titanium carbide (Fm-3m), titanium-site gold; r2SCAN; QTAIM atomic charge q(Au) 0.46 e; Au site moment, m(Au) 0.0 μB; relaxation volume 3.2 Å^3; shortest gold-carbon distance 2.21 Å
one Au atom on defective free-standing monolayer 1H-MoS2 (a single V_S in the upper face) under 2% biaxial tension, where the adatom comes to rest after approaching the upper face; r2SCAN+rVV10; electrons lost by Au according to Bader charge analysis -0.24 e; Hirshfeld atomic spin moment, Au 0.10 μB; total magnetization 1 μB; distance of closest approach between Au and Mo atoms 2.70 Å
one gold atom on an unsupported 1T-phase HfS2 monolayer with one sulfur vacancy on the upper side, where the adatom comes to rest after approaching the upper face; r2SCAN+rVV10; electrons lost by Au according to Bader charge analysis -0.60 e; distance of closest approach between Au and Hf atoms 2.80 Å
one Au atom on a free-standing h-BN monolayer with a four-atom vacancy (one B atom plus its three nearest neighbors removed), at its final position after adsorption; r2SCAN+rVV10; electrons lost by Au according to Bader charge analysis -0.58 e; Hirshfeld atomic spin moment, Au 0.57 μB; total magnetization 1 μB; distance of closest approach between Au and B atoms 2.10 Å
scandium trialuminide (Pm-3m), scandium-site gold; r2SCAN; QTAIM atomic charge q(Au) -2.38 e; Au site moment, m(Au) 0.0 μB; relaxation volume 3.0 Å^3; shortest gold-aluminum distance 2.57 Å
Au adatom on a free-standing 1T-PtSe2 monolayer with a nearest-neighbour Se divacancy across the layer, one vacancy in the top and one in the bottom face, at its final position after adsorption; r2SCAN+rVV10; electrons lost by Au according to Bader charge analysis -0.02 e; Hirshfeld atomic spin moment, Au 0.05 μB; total magnetization 1 μB; distance of closest approach between Au and Pt atoms 2.60 Å
titanium nitride (Fm-3m), gold interstitial migration; r2SCAN; net atomic charge of Au from Bader analysis, lowest-energy state -1.03 e; μ(Au) in the lowest-energy state 0.0 μB; defect-induced volume change upon relaxation, lowest-energy state 28.4 Å^3; shortest Au-Ti distance in the lowest-energy state 2.38 Å; shortest Au-N distance in the lowest-energy state 2.90 Å